Computed values

* clean Al(111) + 1.2 O/nm², recoil ejection of AlO from the surface, kick along the outward normal to the group AlO as a whole with ligands that it shared with its neighbours, which has 9 Al-Al and 2 O-Al bonds to the surface and whose Al lies 0.76 Å below the highest atom, 0.83 nm² cell at 0 K: r2SCAN molecular dynamics (remark: this method missed its lab check on differences between elements' cohesive energies; the threshold for a recoil of one of its atoms alone could be quite different) threshold recoil energy 10.7 eV, threshold recoil energy as a multiple of the removal energy without relaxation 1.59
* restructured form of amorphous InGaZnO₄ with OH, subsequently with OH swapped for Cl at 3.4/nm², recoil ejection of Zn from the surface, Zn pushed directly away from the surface along its normal, 3 Zn-O and 1 Zn-Cl bonds holding it, 1.79 Å beneath the uppermost atom, 1.16 nm² cell at 0 K: r2SCAN molecular dynamics (remark: not checked against measurements; it probably has to squeeze past another atom; a learned potential made the glass) critical recoil energy for the Zn to be ejected as ZnO 14.2 eV
* clean W(110) + 21.2 H/nm², recoil ejection of W from the surface, θ = 0° kick along the outward normal to W, anchored by 10 W-W and 4 W-H bonds, 1.21 Å below the highest atom, 0.85 nm² cell, 0 K: r2SCAN molecular dynamics (remark: this method missed its lab check on differences between elements' cohesive energies; the free atom's calculated spin isn't the real one's; it passes close to another atom) critical recoil energy for the W to be ejected as WH₄ 10.5 eV
* Si0.5Ge0.5(100)-(2×1), with one H on each dimer atom, then modified (added HCl: 2.4 per nm²), recoil ejection of GeH2 from the surface, kick along the outward normal to the group GeH2 as a whole, which has 2 Ge-Si bonds to the surface and whose Ge lies 3.18 Å below the highest atom, 1.22 nm² cell at 0 K: r2SCAN molecular dynamics (remark: not checked against measurements) threshold recoil energy 6.25 eV, threshold recoil energy as a multiple of the removal energy without relaxation 1.35
* pristine amorphous HfO₂ surface, recoil ejection of O from the surface, oxygen at a depth of 2.20 Å from the slab's highest atom, attached through 4 O–Hf bonds, recoiling perpendicularly outward, 0 K, 1.19 nm² cell: r2SCAN molecular dynamics (remark: not checked against measurements; a learned potential made the glass) threshold recoil energy 11.1 eV, threshold recoil energy as a multiple of the removal energy without relaxation 1.17